Calculated properties

## amorphous Ga2O3, O atom (bonded to 3 Ga; 2.90 Å from the defect) at interstitial H (charge -1; as a hydroxyl; nearest metals Ga at 2.5 Å, Ga at 2.6 Å, Ga at 3.1 Å, Ga at 3.1 Å and Ga at 3.2 Å)
LAK on r2SCAN geometries results
remark: such values missed their lab check; a learned potential made the glass; metals trap two of the electrons; includes a lasting rearrangement of the glass
¹⁷O quadrupole coupling constant (C_Q): 3.50 MHz

## thermal ALD of Ir on Ir(100) from Ir(EtCp)(chd), then H2O, doses: 10 Pa for 2 s then 100 Pa for 10 s, with 5 s purges, chd: 1,3-cyclohexadiene
a mean-field microkinetic model on r2SCAN+rVV10//rev-vdW-DF2 (worse than guessing on published processes) results
remark: this model missed its lab check; the model has no sink for the precursor's carbon, so any that stays limits growth; near this end, the cycles swing, perhaps falsely, and their mean is taken
ALD window lower temperature limit, 50–400 °C scan: 325 °C

## WF6 on GaN(10-10) with OH on all top Ga sites and H on all top N sites, one per site, adsorbed as the whole molecule, 1.01 per square nanometre
rev-vdW-DF2//r2SCAN+rVV10 results
remark: not checked against measurements; at best metastable, as a reacted form is lower in r2SCAN+rVV10; a bond of the surface opens
Ead (negative values indicate attraction to the surface): -1.07 eV

## fluorinated (-111)-oriented slab of monoclinic ZrO2 with 18.0 × 10¹⁴ fluorine atoms per cm², ligand transfer F* + SiCl(CH3)3 → Cl* + SiF(CH3)3, which hands Cl to a top Zr atom (originally bonded to 5 F and 3 O), surface unit cell of 1.33 nm²
RPBE//r2SCAN+rVV10 results
remark: r2SCAN+rVV10 missed its lab check on barriers; a lower path may exist; other bonds change too; the product has a lower form; the starting site has a lower form; the surface is metastable, as it has a lower form
overall activation barrier including product desorption (maximum energy increase from any state to a subsequent one): 1.66 eV

## (101) surface of α-cristobalite SiO2 with 4.9 Q³ silanols per nm², reaction O-H* + SiH3Cl → O-SiH3* + HCl (first ligand exchange), 1.63 nm² surface cell
HSE06-D3(BJ)//r2SCAN+rVV10 results
calculated gap between the highest occupied and lowest unoccupied levels of the unreacted thin slab (surface states included): 7.75 eV
ε_HOMO of the starting slab relative to the vacuum level: -9.19 eV
lowest unoccupied eigenvalue of the slab prior to the step (E_vac = 0): -1.44 eV
calculated energy gap of the thin slab including surface states at the reaction's saddle point: 6.35 eV
calculated E_LUMO − E_HOMO of the thin slab after the step (surface states counted, any volatile product removed): 7.55 eV
E_HOMO (slab, vs. vacuum, after reaction, any gas product removed): -8.88 eV

## TiB2 [P6/mmm], Be migration by the interstitial mechanism
DFT-r2SCAN results
Bader charge on Be at the saddle point: 1.30 e
transition-state beryllium magnetic moment: 0 μ_B
V_rel (saddle point): 9.3 Å^3
nearest beryllium-boron distance at the transition state: 1.75 angstrom
nearest beryllium-titanium distance at the transition state: 1.95 angstrom

## m-hafnium dioxide, selenium atom occupying an oxygen lattice site, charge +3, spin 1/2, on the O site with 3 Hf at a mean 2.08 Å, about C1 symmetry, nucleus: O with 4 Hf at 2.15 to 2.32 Å, 2.94 Å from the atom with the most spin
PBEsol on HSE06 geometries results
remark: this charge is never the stable one
isotropic hyperfine parameter a for ¹⁷O: -2.91 MHz
anisotropic ¹⁷O hyperfine coupling constant b (A∥ = a + 2b): -2.73 MHz
nuclear quadrupole coupling constant of ¹⁷O: -0.76 MHz
Voronoi atomic spin population ρ: 0.018 electrons

## diamond-cubic germanium, arsenic–carbon defect pair (As_Ge–C_Ge), spin state with total moment 0 μB for defect charge +1 and 1 μB for defect charge 0
HISS results
remark: a lower electronic state was found; the pair isn't bound at some charges; one vibration describes it poorly; such values missed their lab check
Huang–Rhys factor S for relaxation in charge state +1 from the geometry of charge state 0: 29
effective vibrational energy ħΩ of the charge +1 state along the +1/0 configuration coordinate: 28 meV
effective vibrational energy ħΩ of the charge 0 state along the +1/0 configuration coordinate: 16 meV

## bilayer of MoSiGeN4 (N-Ge-N-Mo-N-Si-N from the bottom) on MoSi2N4 in AbBcBbA CbBaBbC stacking, bottom-up stacking notation, uppercase anions, strained into a commensurate 1×1 cell
optB86b-vdW results
remark: not checked against measurements
energy relative to AbBcBbA BaAcAaB stacking: 34.67 meV per unit cell
vertical separation between the closest atomic planes of neighboring layers: 3.039 angstrom
potential step (top vacuum minus bottom vacuum): 546.5 mV
rigid-layer shear (C) mode frequency: 10.1 cm⁻¹
interlayer breathing mode frequency in the rigid-layer approximation: 29.3 cm⁻¹

## gaseous AsO, name: arsenic monoxide
binary-encounter-Bethe (BEB) theory on G0W0 levels//ωB97X-D3(BJ) results
remark: not checked against measurements
total cross section for ionization by electron impact at 70 eV: 5.34 Å²
total cross section for ionization by electron impact at 100 eV: 5.17 Å²
total cross section for ionization by electron impact at 200 eV: 4.10 Å²
total cross section for ionization by electron impact at 500 eV: 2.41 Å²
total cross section for ionization by electron impact at 1000 eV: 1.46 Å²

## H interstitial at the SiO2/Si0.75Ge0.25(001) interface (Si0.75Ge0.25 strained to Si), 0.6 Å into the amorphous SiO2 from interface 1, bonded to 1 Si at charge +1, bonded to 1 Si at charge -1, Fermi level at the VBM of Si0.75Ge0.25, against H2 molecules
DFT-HSE06 results
remark: one site in one model; includes a wider rearrangement of the stack; its rebonding leaves an atom further out short of a bond; not checked against measurements
ΔEf, charge state 0: 0.32 eV
ΔEf, charge state -1: 1.28 eV

## Cl/β-Si3N4(0001) (reconstructed, no other adsorbates, Cl coverage 5.3 nm⁻²), surface unit cell of 1.50 nm²
HSE06//r2SCAN+rVV10 results
remark: a rebuilt layer, which a real surface needn't reach
highest occupied state of the slab's upper half relative to the vacuum level: -7.30 eV
E_CBM − E_vac for the slab's top half: -5.31 eV

## TiN(111) with a full layer of O on the sites of the next N layer and H on one O in three, band of the rock of CH3 bonded to Si (the 3rd highest in wavenumber of 3 such; one mode per cell) at the reacting site after the step O-H* + SiMe3(NMe2) → O-SiMe3* + HNMe2, 0.9 nm² supercell
rev-vdW-DF2 results
remark: not checked against measurements; an idealized termination; the product may have lower forms
IR intensity per cell with the field normal to the surface: 0.0 km/mol

## abstraction reaction MoCl5 + GeH3 → MoCl4 + GeH3Cl in the gas phase
collision theory for hard spheres 5 Å across results
remark: not checked against measurements; no saddle was found, and the real rate may be far lower
log10 of an upper limit on the rate constant (cm³ molecule⁻¹ s⁻¹) at 100 °C in the high-pressure limit: -9.5
log10 of an upper limit on the rate constant (cm³ molecule⁻¹ s⁻¹) at 200 °C in the high-pressure limit: -9.5
log10 of an upper limit on the rate constant (cm³ molecule⁻¹ s⁻¹) at 300 °C in the high-pressure limit: -9.4
log10 of an upper limit on the rate constant (cm³ molecule⁻¹ s⁻¹) at 400 °C in the high-pressure limit: -9.4

## gaseous IrCl(CO)2, name: dicarbonylchloroiridium
binary-encounter-Bethe (BEB) theory on G0W0 levels//ωB97X-D3(BJ) results
remark: not checked against measurements
maximum total ionisation cross section by electron impact: 15.2 Å²
electron impact energy at maximum σ_ion: 80 eV

## ferroelectric Pca2_1 HfO2(001) film sandwiched between Mo(110) electrodes under short-circuit conditions, 8 cation planes thick, bcc Mo strained to fit the film, abrupt single-domain model, polarization counted from cubic fluorite, with 1/2 O removed and 1/2 N added for each outermost cation at its top interface, at the top electrode
r2SCAN+rVV10 results
remark: this method missed its lab check; includes any change in the interface's bonding
Φn(P away from electrode) − Φn(P toward electrode): 0.57 eV
effective charge-screening length l_eff: 0.047 angstrom